| Formula | Method | Forward barrier E_a,fwd, referenced to the adsorbed reactant [eV] |
|---|---|---|
| the reaction RhCl2* → RhCl* + Cl* on Rh(100) | RPBE//rev-vdW-DF2 | 0.06 |